formula & system & theory & remark & result \\
\hline
amorphous InGaZnO4 of low density (5.53 g/cm³) & O atom (bonded to 1 In and 3 Zn; 3.32 Å from the defect) at an O vacancy holding one H (charge -1; as H on metal; the missing O was bonded to 2 In and 1 Zn; nearest metals In at 2.0 Å, In at 2.1 Å, Zn at 2.7 Å, Zn at 3.5 Å and In at 3.6 Å) & LAK on r²SCAN geometries & such values missed their lab check; a learned potential made the glass; it may ionize in a larger cell; metals trap two of the electrons, and in HSE06 such forms are almost never as stable as charge +1 & ¹⁷O quadrupolar coupling constant C_Q 1.91 MHz \\
amorphous indium-zinc oxide (1:3 In:Zn) & O atom (bonded to 4 Zn; 2.74 Å from the defect) at interstitial H (charge -1; as H on metal; nearest metals Zn at 1.7 Å, Zn at 1.7 Å, In at 2.6 Å, Zn at 2.8 Å and Zn at 3.0 Å) & LAK on r²SCAN geometries & such values missed their lab check; a learned potential made the glass; usually not the lowest form at this charge; includes a lasting rearrangement of the glass & ¹⁷O quadrupolar coupling constant C_Q -2.13 MHz \\
amorphous In-Ga-Zn-O (In:Ga:Zn = 4:2:3) & O atom (bonded to 2 In, 1 Ga and 1 Zn; 3.70 Å from the defect) at interstitial H (charge -1; as a hydroxyl; nearest metals Zn at 2.5 Å, In at 2.5 Å, In at 2.5 Å, In at 2.7 Å and Zn at 2.9 Å) & DFT-r2SCAN & such values missed their lab check; a learned potential made the glass; it may ionize in a larger cell; metals trap two of the electrons, and in HSE06 such forms are almost never as stable as charge +1 & ¹⁷O quadrupolar coupling constant C_Q 1.75 MHz; η_Q 0.59 \\